At the LDA on r2SCAN+rVV10 geometries level, a short-circuited TiN(111)/Hf<sub>0.5</sub>Zr<sub>0.5</sub>O<sub>2</sub>(001)/TiN(111) capacitor with a polar Pca2_1 film and Ti-terminated electrodes (8 cation planes thick, ordered alloy, rock-salt TiN strained to fit the film, single domain, polarization counted from cubic fluorite, with Al in place of all the outermost cations and 1/2 O removed for each outermost cation at its top interface, polarized away from the top interface) (remark: not checked against measurements; the film became distorted at an interface) shows an internal electric field along the film normal (positive along the polarization) of -6.1 MV/cm.
According to RPBE on r2SCAN+rVV10 geometries, a shorted metal-ferroelectric-metal structure of Pca2_1 ZrO<sub>2</sub>(001) with W(110) as top and bottom electrodes (8 cation planes thick, bcc W strained to fit the film, abrupt single-domain model, polarization counted from cubic fluorite, with 1/2 H added for each outermost cation at its top interface, polarized away from the top interface) (remark: not checked against measurements) has an internal electric field along the film normal (positive along the polarization) of 2.0 MV/cm.
According to TASK on r2SCAN+rVV10 geometries, a shorted metal-ferroelectric-metal structure of Pca2_1 Hf<sub>0.5</sub>Zr<sub>0.5</sub>O<sub>2</sub>(001) with Mo(110) as top and bottom electrodes (8 cation planes thick, ordered alloy, bcc Mo strained to fit the film, abrupt single-domain model, polarization counted from cubic fluorite, with Sc in place of all the outermost cations and 1/2 O removed for each outermost cation at its top interface, polarized away from the top interface) (remark: not checked against measurements) has an internal electric field along the film normal (positive along the polarization) of -6.2 MV/cm.
At the RPBE on r2SCAN+rVV10 geometries level, a shorted capacitor of tetragonal (P4mm) KNbO3 (001) between Ni-ended NiAl(001) electrodes (16 cation planes thick, ending in NbO2 below and KO above, CsCl-type NiAl strained to fit the film, abrupt single-domain model, polarized toward the top interface) (remark: not checked against measurements; sensitive to the k-mesh; carriers spilled into the film in r2SCAN+rVV10, so barriers and fields reflect a pinned band edge, not the interface) shows an internal electric field along the film normal (positive along the polarization) of -0.4 MV/cm.
According to LDA on r2SCAN+rVV10 geometries, a shorted capacitor of tetragonal (P4mm) PbZr0.5Ti0.5O3 (001) between Ni-ended NiAl(001) electrodes (17 cation planes thick, ending in (Zr,Ti)O2, ordered alloy, CsCl-type NiAl strained to fit the film, abrupt single-domain model) (remark: not checked against measurements; carriers spilled into the film in r2SCAN+rVV10, so barriers and fields reflect a pinned band edge, not the interface) has an internal electric field along the film normal (positive along the polarization) of -3.6 MV/cm.
According to r2SCAN+rVV10, a shorted metal-ferroelectric-metal structure of Pca2_1 Hf<sub>0.5</sub>Zr<sub>0.5</sub>O<sub>2</sub>(001) with W(110) as top and bottom electrodes (8 cation planes thick, ordered alloy, bcc W strained to fit the film, abrupt single-domain model, polarization counted from cubic fluorite, with Sc in place of all the outermost cations and 1/2 O removed for each outermost cation at its top interface, polarized away from the top interface) (remark: not checked against measurements) has an internal electric field along the film normal (positive along the polarization) of -2.1 MV/cm.
At the LDA on r2SCAN+rVV10 geometries level, a TiN(001)/P4mm-KNbO<sub>3</sub>(001)/TiN(001) capacitor under short-circuit boundary conditions (16 cation planes thick, ending in NbO2 below and KO above, rock-salt TiN strained to fit the film, started as one domain, polarized toward the top interface, polarity named as it started) (remark: not checked against measurements; the electrode is strained by up to 6.0%; the film split into two opposed domains, so its polarization and field are only means; carriers spilled into the film in r2SCAN+rVV10, so barriers and fields reflect a pinned band edge, not the interface; rough, as the potential in the film isn't linear) shows an internal electric field along the film normal (positive along the polarization) of -1.0 MV/cm.
At the LDA on r2SCAN+rVV10 geometries level, a shorted capacitor of tetragonal (P4mm) PbZr0.5Ti0.5O3 (001) between Pt(001) electrodes (16 cation planes thick, ending in (Zr,Ti)O2 below and PbO above, ordered alloy, fcc Pt strained to fit the film, abrupt single-domain model, polarized toward the top interface) (remark: not checked against measurements) shows an internal electric field along the film normal (positive along the polarization) of -0.7 MV/cm.
At the TASK on r2SCAN+rVV10 geometries level, a shorted capacitor of wurtzite AlN (0001) between Pt(111) electrodes (8 cation planes thick, fcc Pt strained to fit the film, single domain, with 1/3 O added for each outermost cation at its top interface, polarized toward the top interface) (remark: not checked against measurements; an electrode reconstructed; an interface reacted) shows an internal electric field along the film normal (positive along the polarization) of -8.4 MV/cm.
At the PBEsol on r2SCAN+rVV10 geometries level, the short-circuited TiN(111)/wz-Al<sub>0.67</sub>Sc<sub>0.33</sub>N(0001)/TiN(111) heterostructure with each electrode terminated by its Ti plane (8 cation planes thick, ordered alloy with zigzag chains of the rarer cation, rock-salt TiN strained to fit the film, single domain, with In in place of all the outermost cations at its top interface, polarized away from the top interface) (remark: not checked against measurements; the electrode is strained by up to 5.6%; an interface reacted) shows an internal electric field along the film normal (positive along the polarization) of -1.2 MV/cm.
At the r2SCAN+rVV10 level, a CoAl(001)/PbZr<sub>0.5</sub>Ti<sub>0.5</sub>O<sub>3</sub>(001)/CoAl(001) capacitor (P4mm film, Co-terminated electrodes) under short-circuit boundary conditions (16 cation planes thick, ending in (Zr,Ti)O2 below and PbO above, ordered alloy, CsCl-type CoAl strained to fit the film, abrupt single-domain model, polarized away from the top interface) (remark: not checked against measurements; sensitive to spin; a band edge is near the Fermi level in r2SCAN+rVV10, so carriers may spill into the film) shows an internal electric field along the film normal (positive along the polarization) of -4.2 MV/cm.
According to r2SCAN+rVV10, (0001)-oriented wurtzite-type Al<sub>0.86</sub>Sc<sub>0.14</sub>N between Mo-terminated MoN(0001) electrodes at zero bias (8 cation planes thick, ordered alloy with zigzag chains of the rarer cation, NiAs-type MoN strained to fit the film, abrupt single-domain model) (remark: not checked against measurements) has an internal electric field along the film normal (positive along the polarization) of 3.4 MV/cm.
According to RPBE on r2SCAN+rVV10 geometries, a polar orthorhombic HfO<sub>2</sub>(001) thin film (space group Pca2_1) with silicon-terminated CoSi<sub>2</sub>(001) top and bottom electrodes shorted together (8 cation planes thick, fluorite-type CoSi2 strained to fit the film, abrupt single-domain model, polarization counted from cubic fluorite) (remark: not checked against measurements; the electrode is strained by up to 5.6%) has an internal electric field along the film normal (positive along the polarization) of -0.1 MV/cm.
At the TASK on r2SCAN+rVV10 geometries level, a shorted capacitor of polar (Pca21) Hf0.5Zr0.5O2 (001) between O-ended IrO2(100) electrodes (8 cation planes thick, ordered alloy, rutile IrO2 strained to fit the film, abrupt single-domain model, polarization counted from cubic fluorite, with 1 O added for each outermost cation at its top interface, polarized away from the top interface) (remark: not checked against measurements; the film became distorted at an interface) shows an internal electric field along the film normal (positive along the polarization) of -12.3 MV/cm.
According to r2SCAN+rVV10, a shorted Hf<sub>0.5</sub>Zr<sub>0.5</sub>O<sub>2</sub> FeCAP (Pca21 phase, (001) orientation) with TiC(110) on both sides (8 cation planes thick, ordered alloy, rock-salt TiC strained to fit the film, single domain, polarization counted from cubic fluorite) (remark: not checked against measurements; an electrode reconstructed; an interface reacted) has an internal electric field along the film normal (positive along the polarization) of -3.0 MV/cm.
According to RPBE on r2SCAN+rVV10 geometries, the short-circuited NiSi<sub>2</sub>(111)/wz-Zn<sub>0.67</sub>Mg<sub>0.33</sub>O(0001)/NiSi<sub>2</sub>(111) heterostructure with each electrode terminated by its Si plane (8 cation planes thick, ordered alloy with zigzag chains of the rarer cation, fluorite-type NiSi2 strained to fit the film, abrupt single-domain model) (remark: not checked against measurements; carriers spilled into the film in r2SCAN+rVV10, so barriers and fields reflect a pinned band edge, not the interface) has an internal electric field along the film normal (positive along the polarization) of -0.2 MV/cm.